crystal & space group & method & shear modulus [GPa] & Young's modulus [GPa] \\
\hline
YRh$_2$ & P6$_3$/mmc & r2SCAN+rVV10 & 58 & 156 \\
Hf2Ni21B6 & Fm-3m & r²SCAN & 95 & 252 \\
ScZn2Ge2 & Cmcm & r²SCAN & 59 & 146 \\
Dy$_3$GaO$_6$ & Cmc2$_1$ & r2SCAN+rVV10 & 71 & 186 \\